Heusler YPd2Pb (space group Fm-3m, no. 225), r2SCAN-relaxed structure / r2SCAN with spin–orbit coupling + Boltzmann transport with a constant mean free path (remark: the same calculation in r2SCAN missed its lab check; the lattice has imaginary phonons at 295 K in one or more functionals) / apparent carrier concentration from the magnitude of the mean Hall coefficient at 295 K: 1.94 ×10²² cm⁻³ / Hall mobility per nm of mean free path at 295 K: 2.21 cm2/V·s
monoclinic hafnium dioxide (space group P2_1/c, no. 14), F_O, defect of charge -1 on a 3-coordinated O site, orientation average, excluding phonon scattering by free carriers / PBEsol (partly with r2SCAN force constants) + T-matrix and Boltzmann transport (remark: the same calculation in r2SCAN missed its lab check on dopants that give free carriers; the defect's scattering is probably a little low; the change in the bonds probably reaches beyond the atoms calculated; the host's anharmonic force constants fit less well than usual; sensitive to a small gap between the defect's levels) / lattice heat conductivity for 1 × 10¹⁷ defects per cubic centimetre at 300 K: 13.1 W/(m K) / κL at 300 K with 1 × 10¹⁸ defects/cm³: 13.1 W/(m K) / κL at 300 K with 1 × 10¹⁹ defects/cm³: 12.9 W/(m K) / lattice thermal conductivity (LTC) with 1 × 10^20 defects/cm^3 at T = 300 K: 11.1 W/(m K) / κ_lat(300 K) at a defect concentration of 1×10²¹ cm⁻³: 6.29 W/(m K)
amorphous In-Ga-Zn-O (In:Ga:Zn = 1:1:4), Zn atom (neighbours O at 2.00, 2.00, 2.03 and 2.05 Å; H at 1.76 Å; nearest metal Zn at 2.99 Å; 1.76 Å from the defect) at interstitial H (charge 0; as H on metal; nearest metals Zn at 1.8 Å, Zn at 1.9 Å, Zn at 2.9 Å, Zn at 2.9 Å and Ga at 3.2 Å) / HSE06 on r2SCAN geometries (remark: a learned potential made the glass; the isotropic part lacks core polarization; this form is never the stable one in HSE06) / contact hyperfine coupling to the Zn-67 nucleus: -52.1 MHz / ⁶⁷Zn hyperfine tensor eigenvalue closest to zero: -38.7 MHz / intermediate-magnitude principal component of the zinc-67 hyperfine interaction: -52.8 MHz / largest-magnitude principal value of the ⁶⁷Zn hyperfine tensor: -64.9 MHz
aqueous conversion of [Co(C2H3N3)(H2O)5]²⁺ (octahedral, quartet, ligand bound by 1 ring N, protonated at ring N) to [Co(C2H3N3)(H2O)4]²⁺ (trigonal bipyramidal, quartet, ligand bound by 1 ring N, protonated at ring N), balanced by liquid water; ligand, in any protonation state: 1,2,4-triazole / r2SCAN-D4/SMD//B3LYP-D4 with no outer waters (remark: not checked against measurements) / standard Gibbs free energy change at 25 °C: 27.5 kJ/mol
the gas-phase dissociative electron attachment e⁻ + ZnMe(hfac) → Zn(hfac)⁻ + CH3, hfac: hexafluoroacetylacetonato / r2SCAN-D4//ωB97X-D3(BJ) (remark: not checked against measurements) / reaction threshold energy from thermochemistry at 0 K: 0.70 eV
first transition state in the aqueous oxidation of the Ge-Si bond of GeH2(SiH3)-SiH3 (a cluster model of SiGe) by HO2⁻, 1 further explicit water, etchant at 1 mol/L, multistep oxidation; at this point: Si-O forms / ωB97M-V/SMD//B3LYP-D4 / Ge-Si WBO (bond to leaving group): 1 / q_IAO(central Ge): 0.05 e / IAO charge on the leaving Si: 0.45 e
rhombohedral IGZO (space group R3m, no. 160), Zr_Ga, orientationally averaged, ordered configuration, 1×10²⁰ cm⁻³ defects in the +1 charge state, without scattering by free carriers / HSE06 (partly with r2SCAN force constants) + T-matrix and Boltzmann transport (remark: the same calculation in r2SCAN missed its lab check on dopants that give free carriers; the defect's scattering is probably a little low; the real, disordered material conducts heat much less well) / phonon thermal conductivity at 200 K: 41.3 W/(m K) / phonon thermal conductivity at 400 K: 17.1 W/(m K) / phonon thermal conductivity at 600 K: 10.8 W/(m K)
a-Si3N4 with 4.3 NH2/nm² and 4.3 NH/nm², reaction N-[C3H7Cl2Si]* + HfCp(NMe2)3 → N-Hf(C5H5)(NMe2)2* + [C3H7Cl2Si]NMe2 (HfCp(NMe2)3 = (cyclopentadienyl)tris(dimethylamido)hafnium) at a full inhibitor layer of trichloro(propyl)silane (bound by Si(nPr)Cl3 + H* → SiC3H7Cl2* + HCl; 2.6 per nm²), 1.16 nm² surface unit cell / rev-vdW-DF2//r2SCAN+rVV10 (remark: not checked against measurements; from a constrained structure, not a true saddle; its edge-sharing tetrahedra may be unusually reactive; one patch of a glass that a learned potential made; the slab has a lower form) / transition-state level, with the zero of energy at the separated reactants: 6.50 eV / activation energy Ea referenced to the adsorbed state: 7.19 eV
TiSi (space group Pnma), jump of one host Si atom into a neighboring Si vacancy, 2.39 Å jump with fractional vector -0.09, 0.5, 0.29 / LAK + a wind-force scattering model (remark: the same calculation in r2SCAN missed its lab check; may be far off, as the crystal has few carriers; its sign is often wrong in transition metals) / K (= Z*w·ρ, j ∥ jump direction, negative along the electron flow): -84 μΩ·cm
gaseous Cu(nacnac), nacnac: N,N'-dimethyl-2,4-pentanediiminato / PBE0-D3(BJ) / dipole moment μ: 0.06 D / HOMO level: -5.25 eV / calculated HOMO-LUMO energy gap: 4.65 eV / E_ZPE: 508.7 kJ/mol / entropy at 298 K and standard pressure: 439 J/(mol K) / calculated harmonic wavenumber of the strongest IR absorption band: 1525 1/cm
amorphous TiO2, reaction Ti-O + H2O → Ti-OH + H-O of one molecule with one Ti-O bond, at one 1.82 Å bond picked for a low product, with the attacked Ti bonded to 5 O, and the leaving O to 2 Ti at an angle of 146° to the bond / PBE0-D3(BJ) on r2SCAN+rVV10 geometries (remark: a learned potential made the glass; the attacked bond doesn't fully break) / calculated transition-state band gap at Γ: 4.94 eV / calculated Γ-point band gap of the product supercell: 4.91 eV
wurtzite gallium(III) nitride (space group P6_3mc, no. 186), Cu_Ga, q = -1, S = 1/2, no electron-phonon scattering, defect density 1e20 cm⁻³, orientational average / HSE06 (partly with r2SCAN force constants) + T-matrix and Boltzmann transport (remark: the same calculation in r2SCAN missed its lab check on dopants that give free carriers; leaves out scattering by the defect's spin or reorientation) / phonon thermal conductivity at 300 K with the defect's mass mismatch but unchanged force constants: 235 W/(m K)
OH/In0.5Ga0.5As(110), clean surface, 0.69 intact molecules per nm² / r2SCAN+rVV10 (remark: the alloy is an ordered stand-in) / shortest O-Ga bond length between adsorbate and surface: 1.80 angstrom / largest change in oxygen-hydrogen bond length on adsorption: -0.008 angstrom
amorphous In-Ga-Zn-O (In:Ga:Zn = 2:1:2), O atom (bonded to 2 In and 2 Zn; 2.90 Å from the defect) at an O vacancy (charge +2; the missing O was bonded to 2 In and 1 Zn; nearest metals In at 2.3 Å, In at 2.4 Å, Zn at 2.8 Å, In at 2.8 Å and In at 3.1 Å) / LAK on r2SCAN geometries (remark: such values missed their lab check; a learned potential made the glass) / C_Q(¹⁷O): 3.12 MHz
rutile TiO2 with 1 Ti replaced by Al and 1 O by F in a supercell of 8 formula units, (110) layer lattice-matched by strain to RuO2, lowest in energy of the arrangements tried, Cm space group / GGA-PBEsol (remark: not checked against measurements) / elastic strain energy relative to the stress-free state: 84.5 meV per formula unit / mean in-plane stress σ∥ (tension positive): 4.5 GPa / imposed in-plane lattice strain via the basal cell edge (+ = tensile): -2.54 % / film in-plane strain set through cell parameter c (positive in tension): 5.42 %
otherwise H-covered 4H-SiC(11-20), reaction C3H8(g) → CH(CH3)2* + H* (dissociative adsorption; CH(CH3)2 goes to the Si atom and H to the C atom) at two bonded surface atoms (bare Si and bare C), 1.07 nm² cell / RPBE//r2SCAN+rVV10 (remark: not checked against measurements) / ΔE_ads before reaction (negative if bound): 0.25 eV / reaction energy from separated reactants to product: -1.27 eV
gas-phase EI fragmentation CrO2(OH) + e⁻ → [CrO(OH)]⁺ + O + 2e⁻ / B2GP-PLYP-D3(BJ)//ωB97X-D3(BJ) (remark: not checked against measurements; the double hybrid and the other functionals disagree; spin-contaminated) / reaction threshold energy from thermochemistry at 0 K: 12.32 eV
Σ93 (825)[11-2] symmetric tilt grain boundary in fcc Ir / RPBE (remark: the same calculation in r2SCAN missed its lab check) / specific grain boundary energy: 1.690 J/m²
elementary step CH3N(C)CH3* + * → CH3N(C)CH2* + H* on W(110) / harmonic transition-state theory on optB88-vdW//rev-vdW-DF2 (remark: the same calculation in rev-vdW-DF2 missed its lab check on barriers) / log₁₀ of the forward rate constant kf (s⁻¹) at 200 °C: 5.8 / log₁₀ of the forward rate constant kf (s⁻¹) at 300 °C: 7.0 / log₁₀ of the forward rate constant kf (s⁻¹) at 400 °C: 7.9 / log10 of the site-normalized backward rate constant in s⁻¹ at unit coverages, 300 °C: 3.7
Ge-doped 4H-SiC (P6₃mc, 3.0×10²¹ cm⁻³, 6.25% of Si sites substituted), ordered neutral h-site dopants, 4 C neighbors, undoped-host lattice (r2SCAN), site sym. 3m, w/o SOC / TASK on r2SCAN geometries (remark: not checked against measurements; another form is close in energy, and other methods may prefer it) / no. of free carriers per dopant (host conduction or valence band): 0.00
Σ3 (55-7)/(-1-13)[1-10] asymmetric tilt grain boundary in fcc Al / r²SCAN (remark: not checked against measurements; a lower structure may exist) / ideal fracture energy referenced to plain, relaxed crystal surfaces: 1.57 J/m²
polar orthorhombic (space group No. 29) HfO2 co-substituted with Al (6.25% of cation sites) and Ce (3.12% of cation sites) plus compensating O-site vacancies (1.56% of O sites), fully relaxed, one Hf29Al2CeO63 special quasirandom structure (SQS), single-domain, x_1 along the long axis and x_3 along P, with P referenced to fluorite / LDA (remark: not checked against measurements) / elastic stiffness coefficient c44 (Voigt notation): 85 GPa / elastic stiffness coefficient c55 (Voigt notation): 72 GPa / elastic stiffness coefficient c66 (Voigt notation): 119 GPa
clean α-Al2O3(0001), I atom (in HfI3; bonded to Hf, and to Al of the surface; one of 3 alike) of reacted HfI4 (split into HfI3 (on Al and O) and I (on Al)), adsorption density 0.73 nm⁻² / PBEsol ΔSCF on r2SCAN+rVV10 geometries (remark: its lab check passed, but had no case like this; other products may be lower) / binding energy Eb of the iodine 3d5/2 level with respect to the vacuum level of the surface without adsorbates (calibrated to one measured line): 625.68 eV
gas-phase dissociation HfCpH3 → HfH3 + Cp / PBE0-D3(BJ)//ωB97X-D3(BJ) (remark: not checked against measurements) / BDE at 0 K: 4.87 eV
aqueous cleavage of the Si-Si bond of SiH3-SiH3 (a cluster model of silicon) by HF with H3O⁺, 1 M pre-complexed etchant, +3 explicit H2O, direct reaction, no adduct formed / ωB97M-V/C-PCM//B3LYP-D4 (remark: this method missed its lab check) / Gibbs free energy of association of the separated reactants into the reactant complex at 25 °C: 35.5 kJ/mol / Gibbs free energy of the transition state (Si–F formation, Si–Si cleavage and 3 H transfers) relative to the separated reactants at 25 °C: 155.9 kJ/mol / relative Gibbs energy of the post-reaction complex (25 °C, separated reactants as zero): -56.0 kJ/mol
Ta2Se8I (space group I422), r2SCAN structure / PBEsol + Boltzmann transport with a constant relaxation time (remark: the same calculation in r2SCAN missed its lab check on Hall coefficients for a constant mean free path; without dispersion, so weakly bound layers or chains may lie too far apart; the mean Hall coefficient's sign depends on the scattering that is assumed; may not be converged; so anisotropic that a polycrystal's value can lie far from the mean; numerically unsure, as it hardly conducts in one direction) / low-field ordinary Hall constant at 295 K for a field applied along the a direction (positive if hole-like): 37.6 ×10⁻¹⁰ m³/C / weak-field ordinary Hall constant at 295 K for a c-axis field (positive if hole-like): -172 ×10⁻¹⁰ m³/C / direction-averaged ordinary low-field Hall coefficient RH at 295 K (negative for electrons): -32.4 ×10⁻¹⁰ m³/C
OH- and H-covered (10-10) face of AlN (one OH on each topmost aluminum, one H on each topmost nitrogen), etch step *Al + *OH + HCl(g) → *Al-Cl + H2O(g) (HCl turning OH into H2O), 0.93 nm² supercell / r2SCAN+rVV10 (remark: the saddle covers only a later part of the step; the surface is metastable, as it has a lower form) / Al-Cl distance at the transition state (a bond that the reaction forms): 2.32 Å / O-H distance at the transition state (a bond that the reaction forms): 0.97 Å / chlorine–hydrogen separation in the transition state for the bond that breaks: 2.22 angstrom / oxygen–aluminum separation in the transition state for the bond that breaks: 2.53 angstrom
isolated neutral Kr–Pb atom pair, lowest electronic state found, head-on collision, vs. center-of-mass energy / scalar-relativistic r2SCAN (remark: not checked against measurements; lacks spin-orbit coupling, which matters here) / closest-approach distance at 1 eV: 2.467 angstrom / closest-approach distance at 3 eV: 2.205 angstrom / closest-approach distance at 10 eV: 1.881 angstrom / closest-approach distance at 30 eV: 1.574 angstrom / closest-approach distance at 100 eV: 1.245 angstrom
orthorhombic Li4Ba3Bi4 intermetallic (space group Immm, no. 71), relaxed using the r2SCAN functional, a the shortest axis and c the longest / PBEsol + Boltzmann transport with a constant mean free path (remark: the same calculation in r2SCAN missed its lab check; without dispersion, so weakly bound layers or chains may lie too far apart; so anisotropic that a polycrystal's value can lie far from the mean) / apparent carrier concentration from the magnitude of the mean Hall coefficient at 295 K: 0.126 ×10²² cm⁻³ / Hall mobility per nm of mean free path at 295 K: 6.42 cm2/V·s
gas-phase ligand exchange Rh(Me-amd)(CO)2 + BH3 → RhH(CO)2 + BH2N(C(CH3)(NCH3))(CH3), Me-amd: N,N'-dimethylacetamidinate / ωB97X-D3(BJ) / d(Rh–H) of the new bond in the first product: 1.52 angstrom / Mayer bond order of the new Rh-H bond in the first product: 0.92 / Hirshfeld charge of Rh in the first product: 0.08 e / new B–N bond length in the second product: 1.60 angstrom / Mayer's bond order for the new boron-nitrogen bond in the second-listed product: 1.62 / Hirshfeld atomic charge of B in the second reaction product: 0.03 e
Ru(0001) with one top-layer Ru atom replaced by P / r2SCAN+rVV10 on rescaled rev-vdW-DF2 geometries (remark: the same calculation in rev-vdW-DF2 missed its lab check on pure metals) / reaction energy of P-for-Ru substitution by PH3 gas, with 3/2 H2(g) and solid Ru as by-products: -1.68 eV / E_seg (vs. equivalent site 4.2 Å deep, negative when this site is preferred): -2.12 eV
gas-phase ion-pair formation e⁻ + ZrMeF2 → ZrMeF⁺ + F⁻ + e⁻ / ωB97M-V//ωB97X-D3(BJ) (remark: not checked against measurements) / reaction threshold energy from thermochemistry at 0 K: 10.22 eV